[r²SCAN] Y₂Au₆In intermetallic [I4/mmm], (114) surface: workfunction = 4.05 eV
[r²SCAN] CoNiBe₂ intermetallic [P4/mmm], (111) surface, without spin polarization: workfunction = 5.06 eV
[r²SCAN] LaS [P63/mmc], (10-12) surface: workfunction = 2.25 eV; vs experiment: LaS (phase not stated): work function = 4.15 eV (1700 K, thermionic emission)
[PBEsol] lithium nickel palladium antimonide (LiNiPdSb) [P4/nmm], (100) surface, without spin polarization: workfunction = 4.13 eV
[r²SCAN] tantalum tungsten silicide (TaWSi₄) [P4/mmm], (103) surface: workfunction = 4.36 eV
[r2SCAN+rVV10] sodium indium nitride (NaIn₂N₂) [R3̄m], (0001) surface: workfunction = 3.03 eV
[r²SCAN] Cu₃Ga intermetallic [P6₃/mmc], (0001) surface: workfunction = 4.87 eV
[r2SCAN+rVV10] YBr2 [I4/mmm], (001) surface: workfunction = 3.68 eV
[PBEsol] indium hafnium nitride (InHf₆N₄) [R3̄m], (011̄5) surface: workfunction = 3.51 eV
[r²SCAN] yttrium zirconium nitride (Y₂ZrN₃) [P3̄m1], (101̄2) surface: workfunction = 1.74 eV
[r²SCAN] As2 Ge4 Ni1 [Pnma], (201) surface, without spin polarization: workfunction = 4.70 eV
[r²SCAN] ZrNb₉ intermetallic [P4/m], (310) surface: workfunction = 4.52 eV